Simulation summary

[ωB97M-V//ωB97X-D3(BJ)] gaseous Co(EtCp)F⁺, triplet, cation of: (ethylcyclopentadienyl)fluorocobalt (remark: a ground state's spin is unsure; spin-contaminated): singlet–triplet electronic energy gap (ES − ET) = 0.17 eV, electronic energy of the quintet relative to the triplet = 0.34 eV